According to r2SCAN-D4//ωB97X-D3(BJ), the initial complex formed between Sn(CH<sub>3</sub>O)<sub>2</sub>Cl<sub>2</sub> and CH<sub>3</sub>OH in the gas phase before protolytic cleavage to Sn(CH<sub>3</sub>O)<sub>3</sub>Cl and HCl (S = 0) (remark: not checked against measurements) has an enthalpy relative to the separated reactants at 298 K of -58.5 kJ mol⁻¹. According to PBE0-D3(BJ)//ωB97X-D3(BJ), the entrance-channel complex of the gas-phase Al(C<sub>2</sub>H<sub>5</sub>)(CH<sub>3</sub>)<sub>2</sub> + Zn(C<sub>2</sub>H<sub>5</sub>)<sub>2</sub> → Al(C<sub>2</sub>H<sub>5</sub>)<sub>2</sub>(CH<sub>3</sub>) + Zn(C<sub>2</sub>H<sub>5</sub>)(CH<sub>3</sub>) exchange reaction (S = 0) (remark: not checked against measurements) has an enthalpy relative to the separated reactants at 298 K of -46.7 kJ mol⁻¹. According to r2SCAN-D4//ωB97X-D3(BJ), the reactant complex of the gas-phase protolysis TaI5 + CH3SH → Ta(CH3S)I4 + HI (singlet) (remark: not checked against measurements) has an enthalpy relative to the separated reactants at 298 K of -61.8 kJ mol⁻¹. According to PBE0-D3(BJ)//ωB97X-D3(BJ), the reactant complex of the gas-phase abstraction Mo((CH3)3CN)2Cl2 + CH3 → Mo(CH3C(CH2)(CH3)N)((CH3)3CN)Cl2 + CH4 (doublet state) (remark: not checked against measurements) has an enthalpy relative to the separated reactants at 298 K of -6.4 kJ mol⁻¹. According to r2SCAN-D4//ωB97X-D3(BJ), the product complex of the gas-phase reaction Hf(CH3O)(MeCp)2(CH3) + SiH(NH2)3 → HfH(CH3O)(MeCp)(CH3) + Si(NH2)3(cyclo[C(CH3)CHCHCHCH]) (singlet; second reactant: a molecular model of a hydride on nitride; surface modeled: silicon nitride) (remark: not checked against measurements) has an enthalpy relative to the separated reactants at 298 K of 75.7 kJ mol⁻¹. According to PW6B95-D3(BJ)//ωB97X-D3(BJ), a reaction intermediate of CoCl<sub>2</sub> + SiH<sub>2</sub>Cl<sub>2</sub> → CoHCl + SiHCl<sub>3</sub> (ligand exchange, gas phase) (quartet, with both the old and the new bonds, off the path) (remark: not checked against measurements) has an enthalpy relative to the separated reactants at 298 K of 26.5 kJ mol⁻¹. According to ωB97M-V//ωB97X-D3(BJ), an intermediate of the gas-phase protolysis RuCp2 + PH3 → Ru(PH2)Cp + CpH (singlet, whose only reacting bonds are the old Ru-C and the new Ru-P, off the path) (remark: not checked against measurements) has an enthalpy relative to the separated reactants at 298 K of 152.2 kJ mol⁻¹. At the PW6B95-D3(BJ)//ωB97X-D3(BJ) level, an intermediate of the gas-phase silylation Hf(N(CH3)2)4 + SiH2Cl2 → Hf(N(CH3)2)3(SiHCl2) + HN(CH3)2 (spin multiplicity 1, reacting bonds limited to the existing Hf-N and the new H-N) (remark: not checked against measurements) shows an enthalpy relative to the separated reactants at 298 K of -13.1 kJ mol⁻¹. According to PW6B95-D3(BJ)//ωB97X-D3(BJ), the reactant complex of the gas-phase ligand exchange InHCl2 + BH3 → InH2Cl + BH2Cl (singlet) (remark: not checked against measurements) has an enthalpy relative to the separated reactants at 298 K of -102.5 kJ mol⁻¹. According to PBE0-D3(BJ)//ωB97X-D3(BJ), an intermediate of the gas-phase oxidative addition MoHCp(CO)2 + H2 → MoH3Cp(CO)2 (spin multiplicity 1, containing both the breaking and the forming bonds) (remark: not checked against measurements) has an enthalpy relative to the separated reactants at 298 K of -108.8 kJ mol⁻¹. According to PW6B95-D3(BJ)//ωB97X-D3(BJ), the product complex of the gas-phase protolysis ZrF4 + HBr → ZrBrF3 + HF (singlet) (remark: not checked against measurements) has an enthalpy relative to the separated reactants at 298 K of -10.6 kJ mol⁻¹. At the PBE0-D3(BJ)//ωB97X-D3(BJ) level, the post-reactive complex for Sn(CH<sub>3</sub>)Cl<sub>3</sub> + Al(CH<sub>3</sub>)<sub>3</sub> → Sn(CH<sub>3</sub>)<sub>2</sub>Cl<sub>2</sub> + Al(CH<sub>3</sub>)<sub>2</sub>Cl (ligand exchange, gas phase) (S = 0) (remark: not checked against measurements) shows an enthalpy relative to the separated reactants at 298 K of -154.2 kJ mol⁻¹. According to ωB97M-V//ωB97X-D3(BJ), the pre-reactive complex of the abstraction Al(C<sub>2</sub>H<sub>5</sub>)<sub>3</sub> + F → Al(C<sub>2</sub>H<sub>4</sub>)(C<sub>2</sub>H<sub>5</sub>)<sub>2</sub> + HF in the gas phase (doublet state) (remark: not checked against measurements) has an enthalpy relative to the separated reactants at 298 K of -386.8 kJ mol⁻¹. According to PW6B95-D3(BJ)//ωB97X-D3(BJ), the reactant complex of the gas-phase ligand exchange TiHF3 + BH3 → TiH2F2 + BH2F (singlet) (remark: not checked against measurements) has an enthalpy relative to the separated reactants at 298 K of -178.9 kJ mol⁻¹. At the ωB97M-V//ωB97X-D3(BJ) level, an intermediate of the gas-phase ligand exchange Ir(acac)(cod) + AlI3 → Ir(cod)I + Al(acac)I2 (singlet, with both the old and the new bonds; acac: acetylacetonate, cod: 1,5-cyclooctadiene) (remark: not checked against measurements) shows an enthalpy relative to the separated reactants at 298 K of -142.1 kJ mol⁻¹. According to ωB97M-V//ωB97X-D3(BJ) (ωB97X-V for some structures), a reaction intermediate of MoCl<sub>4</sub> + Al(C<sub>2</sub>H<sub>5</sub>)<sub>3</sub> → Mo(C<sub>2</sub>H<sub>5</sub>)Cl<sub>3</sub> + Al(C<sub>2</sub>H<sub>5</sub>)<sub>2</sub>Cl (ligand exchange, gas phase) (triplet electronic state, with both the bonds the reaction breaks and those it forms) (remark: not checked against measurements) has an enthalpy relative to the separated reactants at 298 K of -109.3 kJ mol⁻¹. At the PBE0-D3(BJ)//ωB97X-D3(BJ) level, the reactant complex of the gas-phase protolysis Al(CH3O)(CH3)2 + CH3OH → Al(CH3O)2(CH3) + CH4 (singlet) (remark: not checked against measurements) shows an enthalpy relative to the separated reactants at 298 K of -80.5 kJ mol⁻¹. According to ωB97M-V//ωB97X-D3(BJ), the product complex of the gas-phase ligand exchange Ni(acac)2 + AlH(CH3)2 → NiH(acac) + Al(acac)(CH3)2 (triplet; acac: acetylacetonate) (remark: not checked against measurements; a ground state's spin is unsure) has an enthalpy relative to the separated reactants at 298 K of -162.6 kJ mol⁻¹. At the PBE0-D3(BJ)//ωB97X-D3(BJ) level, the product complex of the gas-phase abstraction Co(acac)2 + OH → Co(CH3C(O)CHC(CH2)O)(acac) + H2O (quintet; acac: acetylacetonate) (remark: not checked against measurements) shows an enthalpy relative to the separated reactants at 298 K of -121.8 kJ mol⁻¹. At the ωB97M-V//ωB97X-D3(BJ) level, the product complex of the gas-phase ligand exchange Ni(dmap)2 + SiH(CH3)3 → NiH(dmap) + Si(CH3)3(OCH(CH2N(CH3)2)(CH3)) (singlet; dmap: 1-dimethylamino-2-propoxide) (remark: not checked against measurements) shows an enthalpy relative to the separated reactants at 298 K of -48.3 kJ mol⁻¹. According to r2SCAN-D4//ωB97X-D3(BJ), the product complex of the gas-phase ligand exchange GaHF2 + SiH4 → GaH2F + SiH3F (singlet) (remark: not checked against measurements) has an enthalpy relative to the separated reactants at 298 K of -75.0 kJ mol⁻¹. According to PW6B95-D3(BJ)//ωB97X-D3(BJ), the product complex of the gas-phase protolysis NiCp2 + CH3CH2OH → Ni(CH3CH2O)Cp + CpH (spin triplet) (remark: not checked against measurements) has an enthalpy relative to the separated reactants at 298 K of 63.1 kJ mol⁻¹. According to PBE0-D3(BJ)//ωB97X-D3(BJ), the pre-reaction complex of the gas-phase protolysis WBr5 + CH3CH2OH → W(CH3CH2O)Br4 + HBr (doublet state) (remark: not checked against measurements; strong spin-orbit coupling is left out) has an enthalpy relative to the separated reactants at 298 K of -73.6 kJ mol⁻¹. At the ωB97M-V//ωB97X-D3(BJ) level, the product complex of the gas-phase abstraction Ni(tmeda)Cl2 + F → Ni(CH3N(CH2)CH2CH2N(CH3)CH3)Cl2 + HF (doublet; tmeda: tetramethylethylenediamine) (remark: not checked against measurements; spin-contaminated) shows an enthalpy relative to the separated reactants at 298 K of -253.2 kJ mol⁻¹.